Calculated properties

SrPtAl2Si (space group Fmm2) by hybrid DFT (HSE06) -> theoretical band gap 0.00 eV